Calculated properties

HSE12s gives Li2TlAsI6 (R-3) a computed smallest valence-to-conduction band gap at the same k-point of 2.610 eV and a hole eff. mass (directional harmonic avg.) of 0.521 m₀.

PBEsol predicts that the (11-20) surface of SrPdSb (#187) (6.8 Å film) has an average DOS within approximately ±0.2 eV of the Fermi level of 0.845 states/eV per atom.

HSE06 predicts that Au substituting for Hg (site 2 of 2) in MgHgSe2 (P1) (12.5% Au) has a unit-cell edge length a of 4.099 Å, a cell length b of 6.712 Å, a c-axis lattice parameter of 8.031 Å, an avg. dopant–NN distance (3 neighbors) of 2.521 Å and a change in average atomic volume of -0.375 %.

r2SCAN gives Zn20S4TeSe15 (#1) a computed widest gap in the density of states around E_F of 1.953 eV and a computed HOMO-LUMO energy gap ΔE_HL of 1.953 eV.